First-principles data

1. LaNi₂(111) covered by fcc Co(111): r²SCAN+rVV10 shortest interatomic distance across the interface 2.51 Å, contact potential difference (CPD) 1.57 eV
2. GdVO₄(100) covered by Pt(111): r²SCAN+rVV10 shortest interatomic distance across the interface 2.04 Å, interface dipole Δ 0.609 eV